DFT results

With r²SCAN+D3(BJ), we obtain for N_O (site 1 of 2) in Ti₂O₃ in Immm (1 in 27) a density of states within about 0.4 eV of the Fermi level of 0.480 states/eV per atom.
With HSE06, we obtain for neutral Mg_Cu (site 3 of 3) in Mg₄RhCu₃ in P4/mmm (32-atom cell) a density of states within about 0.4 eV of the Fermi level of 0.331 states/eV per atom.
Calculations on Sc_Y in YRuSn₃ in I4mm (1 in 5) with r2SCAN yield a density of states within about 0.4 eV of the Fermi level of 0.406 states/eV per atom.
Calculations on Cu_Ni in PdNi₄In in F4̄3m (25% Cu) with PBEsol yield a density of states within about 0.4 eV of the Fermi level of 1.104 states/eV per atom.
Calculations on S_P (9-fold site) in CaRu₆P₄ in P6̄m2 (1 in 12) with PBEsol yield a density of states within about 0.4 eV of the Fermi level of 0.544 states/eV per atom.
Calculations on Cd₅HgO₆ in C2/m with vdW-DF-C09 (remark: doubtful: the average over energy may be far from the value at the Fermi level itself, and can even change the other way) yield a density of states within about 0.4 eV of the Fermi level of 0.306 states/eV per atom.
With LDA, we obtain for Hf₆CN in P312 a density of states within about 0.4 eV of the Fermi level of 0.718 states/eV per atom.
Calculations on Mn_Mo (next to 6 Al and 8 Mo) in Mo₄Al₃ in I4/mmm (1 in 20) with HSE06 yield a density of states within about 0.4 eV of the Fermi level of 0.395 states/eV per atom.
Calculations on Ag_Cu (next to 2 Al, 8 Cu and 2 Ni) in NiCu₆Al in P4/mmm (1 in 24) with SG4 yield a density of states within about 0.4 eV of the Fermi level of 0.385 states/eV per atom.
With r2SCAN, we obtain for ordered Hf₀.₅Ti₀.₅Nb₃ in Cmmm a density of states within about 0.4 eV of the Fermi level of 1.472 states/eV per atom.
With rMS-RPBEl, we obtain for D022 VAl₃ a density of states within about 0.4 eV of the Fermi level of 0.267 states/eV per atom.
Calculations on ScRhAu₂ in P4/mmm with HSE06 yield a density of states within about 0.4 eV of the Fermi level of 0.136 states/eV per atom.
Calculations on Ca₂Pt₃InGa₄ in C222 with PBEsol yield a density of states within about 0.4 eV of the Fermi level of 0.446 states/eV per atom.
Calculations on W₄NiIr₅Co₆ in Pmm2 (middle pair) with r2SCAN yield a density of states within about 0.4 eV of the Fermi level of 0.533 states/eV per atom, a spin polarisation near the Fermi level of 6.99 %, a net spin moment of the cell of 12.4 μB, a largest spin moment on one atom of 1.518 μB and an interaction energy of the pair (negative for attraction) of -0.099 eV.
With rVV10, we obtain for La3ScI4Br4 in Cm a density of states within about 0.4 eV of the Fermi level of 0.828 states/eV per atom, a shear modulus (Hill average) of 8.35 GPa, a Young's modulus (Hill average) of 21.91 GPa, a highest zone-centre vibration of the computed cell of 204.8 cm⁻¹, an energy of mixing from ScIBr and LaIBr in the P21/m structure of 12.92 meV/atom and a Poisson's ratio (Hill average) of 0.311.
With HSE06, we obtain for Cu_Ni in Y₃NiAl₃ in P1̄ (1 in 4) a density of states within about 0.4 eV of the Fermi level of 0.619 states/eV per atom.
Calculations on neutral Hᵢ in Au₄Al in I4/m (25-atom cell) with r2SCAN yield a density of states within about 0.4 eV of the Fermi level of 0.251 states/eV per atom.
With HISS, we obtain for Pb_Ga (next to 3 N) in Ga₄N₃As in Cm (1 in 16) a density of states within about 0.4 eV of the Fermi level of 0.062 states/eV per atom.
With LDA, we obtain for neutral Al_Fe (next to 2 Al and 12 Fe) in Fe₈Al in I4/mmm (27-atom cell) a density of states within about 0.4 eV of the Fermi level of 0.957 states/eV per atom, a spin polarisation near the Fermi level of -6.03 % and a largest spin moment on one atom of 2.301 μB.
With r2SCAN, we obtain for Mn substituting for Ru in Ru3Rh in P63/mmc (1 in 18) a density of states within about 0.4 eV of the Fermi level of 0.883 states/eV per atom, a spin polarisation near the Fermi level of 3.92 %, a net spin moment of the cell of 2.559 μB and a largest spin moment on one atom of 3.499 μB.
Calculations on Sb substituting for S (site 7 of 7) in Mo3VS7Te in Pm (1 in 14) with r²SCAN+D3(BJ)-ATM yield a density of states within about 0.4 eV of the Fermi level of 0.333 states/eV per atom.
Calculations on AgInSe₂ in R3̄m with v2-sregTM yield a density of states within about 0.4 eV of the Fermi level of 0.316 states/eV per atom.
With LDA, we obtain for Ni₁₇Si in P6̄m2 (far pair) a density of states within about 0.4 eV of the Fermi level of 1.601 states/eV per atom, a spin polarisation near the Fermi level of -47.36 %, a net spin moment of the cell of 15.82 μB and a largest spin moment on one atom of 0.606 μB.
With PBEsol, we obtain for a neutral Cu vacancy (next to 10 Cu and 2 Si) in Cu5Si in P-62m (36-atom cell) a density of states within about 0.4 eV of the Fermi level of 0.338 states/eV per atom.